First-principles data

PBE gives Ca2ScTaO6 in Pmm2 a shear modulus (Hill average) of 48.22 GPa, a Young's modulus (Hill average) of 125.6 GPa, a Poisson's ratio (Hill average) of 0.302, a longitudinal speed of sound in a polycrystal of 5.872 km/s and a transverse speed of sound in a polycrystal of 3.128 km/s. PET-MAD-S 1.6 (machine-learned potential) gives Cu4SbAs in P4mm a shear modulus (Hill average) of 19.53 GPa, a Young's modulus (Hill average) of 55.17 GPa, an elastic constant C11 of 142.4 GPa, an elastic constant C12 of 71.52 GPa, an elastic constant C13 of 88.35 GPa and an elastic constant C33 of 176.0 GPa. revPBE predicts that cubic perovskite AlBiO3 has a shear modulus (Hill average) of 109.6 GPa, a Young's modulus (Hill average) of 272.9 GPa, an elastic constant C11 of 291.9 GPa, an elastic constant C12 of 121.9 GPa and an elastic constant C44 of 129.9 GPa. r2SCAN+rVV10 predicts that SnS2 in Fd-3m has a shear modulus (Hill average) of 31.57 GPa, a Young's modulus (Hill average) of 77.77 GPa, an elastic constant C11 of 77.01 GPa, an elastic constant C12 of 33.97 GPa and an elastic constant C44 of 40.82 GPa. PET-MAD-S 1.6 (machine-learned potential) gives D022 TiAl3 in I4/mmm a shear modulus (Hill average) of 87.22 GPa, a Young's modulus (Hill average) of 201.8 GPa, an elastic constant C11 of 179.1 GPa, an elastic constant C12 of 77.74 GPa, an elastic constant C13 of 42.14 GPa and an elastic constant C33 of 200.9 GPa. Experiment gives it a shear modulus of 93 GPa (tI8, polycrystal, average of single-crystal constants), a Young's modulus of 215 GPa, a C11 of 217.7 GPa (tetragonal, single crystal), a C12 of 57.7 GPa (tetragonal, single crystal), a C13 of 45.5 GPa (tetragonal, single crystal) and a C33 of 217.5 GPa (tetragonal, single crystal). PET-OMAD-S (machine-learned potential) predicts that Pt2AgZn in P4/mmm has a shear modulus (Hill average) of 50.98 GPa, a Young's modulus (Hill average) of 139.6 GPa, an elastic constant C11 of 272.9 GPa, an elastic constant C12 of 106.1 GPa, an elastic constant C13 of 160.8 GPa and an elastic constant C33 of 202.7 GPa. PBEsol gives SrBiO2Br in Cmcm a shear modulus (Hill average) of 21.77 GPa, a Young's modulus (Hill average) of 55.79 GPa, a Poisson's ratio (Hill average) of 0.281, a longitudinal speed of sound in a polycrystal of 3.299 km/s and a transverse speed of sound in a polycrystal of 1.820 km/s. vdW-DF-cx gives Ga2AlSb3 in I-4m2 a shear modulus (Hill average) of 29.17 GPa, a Young's modulus (Hill average) of 73.53 GPa, an elastic constant C11 of 95.70 GPa, an elastic constant C12 of 20.36 GPa and an elastic constant C13 of 37.53 GPa. MACE-MPA-0+D3(BJ) (machine-learned potential) predicts that BaPbSn2O6 in Pmm2 has a shear modulus (Hill average) of 78.43 GPa, a Young's modulus (Hill average) of 195.5 GPa, a Poisson's ratio (Hill average) of 0.246, a longitudinal speed of sound in a polycrystal of 5.425 km/s, a transverse speed of sound in a polycrystal of 3.147 km/s and an elastic Debye temperature of 429.2 K. EAM (force field) gives PtAl4 in I4/m a shear modulus (Hill average) of 45.63 GPa, a Young's modulus (Hill average) of 123.6 GPa, an elastic constant C11 of 194.0 GPa, an elastic constant C12 of 108.4 GPa, an elastic constant C13 of 118.7 GPa and an elastic constant C33 of 190.1 GPa. MACE-MPA-0 (machine-learned potential) gives SnGe2SiO8 in Imm2 a shear modulus (Hill average) of 121.5 GPa and a Young's modulus (Hill average) of 305.9 GPa. PBEsol predicts that Cs2NaLaCl6 in P4/mmm has a shear modulus (Hill average) of 9.72 GPa, a Young's modulus (Hill average) of 25.02 GPa, an elastic constant C11 of 28.65 GPa, an elastic constant C12 of 17.11 GPa and an elastic constant C13 of 7.95 GPa. PET-MAD-S 1.6 (machine-learned potential) predicts that YSc4GaN6 in Cmmm has a shear modulus (Hill average) of 140.2 GPa, a Young's modulus (Hill average) of 335.9 GPa, a Poisson's ratio (Hill average) of 0.198, a longitudinal speed of sound in a polycrystal of 8.625 km/s, a transverse speed of sound in a polycrystal of 5.291 km/s and an elastic Debye temperature of 766.4 K. PET-MAD-S 1.6 (machine-learned potential) gives Pd4Al3Sn in R3 a shear modulus (Hill average) of 54.86 GPa, a Young's modulus (Hill average) of 145.4 GPa, an elastic constant C11 of 214.5 GPa, an elastic constant C12 of 96.94 GPa, an elastic constant C13 of 103.5 GPa and an elastic constant C33 of 212.3 GPa. MACE-MPA-0 (machine-learned potential) gives ScGaO3 in R32 a shear modulus (Hill average) of 76.42 GPa, a Young's modulus (Hill average) of 200.4 GPa, an elastic constant C11 of 304.9 GPa, an elastic constant C12 of 140.8 GPa, an elastic constant C13 of 112.0 GPa and an elastic constant C33 of 264.7 GPa. PBE+D3(BJ) predicts that InScO3 in P3m1 has a shear modulus (Hill average) of 28.84 GPa, a Young's modulus (Hill average) of 79.23 GPa, an elastic constant C11 of 230.3 GPa, an elastic constant C12 of 140.5 GPa and an elastic constant C13 of 83.49 GPa.